Simulation summary

With DD-PBE0 on HSE06 geometries, we obtain for Sc(Al) in sapphire (Al2O3) (charge +1, spin 1/2, about C1 symmetry, nucleus: Sc with 6 O at 1.98 to 2.12 Å, part of the defect, 4.29 Å from the atom with the most spin) a spin density integrated over the atom's Voronoi cell of 0.001 electrons.

Calculations on polar orthorhombic HfO2 (space group 29) with cation-site Ba at 6.25% and compensating O vacancies on 3.12% of the O sublattice ((111) film at +2% biaxial strain, one quasi-random Hf30Ba2O62 cell, single domain, axis 1 the long one and 3 along the polarization as counted from fluorite) with PBEsol (remark: not checked against measurements; the polar phase is strongly distorted) yield an elastic constant C11 of 262 GPa, an elastic constant C22 of 319 GPa, an elastic constant C33 of 340 GPa, an elastic constant C23 of 93 GPa, an elastic constant C13 of 76 GPa and an elastic constant C12 of 86 GPa.